Simulation summary

## hexagonal N₂TiZr(112̄0) (P6̄m2), film 9.1 angstroms in thickness
DFT (PBEsol) results
E_vac − E_F: 3.64 eV

## tetragonal PtSi₄(101) (P4/nbm), film 5.4 angstroms in thickness
BLYP results
E_vac − E_F: 4.33 eV

## monoclinic Mo₆W(001) (C2/m), film 15.7 angstroms in thickness
RPBE results
E_vac − E_F: 3.11 eV

## rhombohedral CuSe₂Zn(112̄0) (R3m), film 7.9 angstroms in thickness
r2SCAN+D3(BJ) results
E_vac − E_F: 5.79 eV